With r2SCAN, we obtain for La2N3H3 (P-1) (species: NH3) an average NH3 desorption energy for complete release of 0.73 eV per molecule and a relative mass loss Δm/m0 on full NH3 removal of 5.3 %.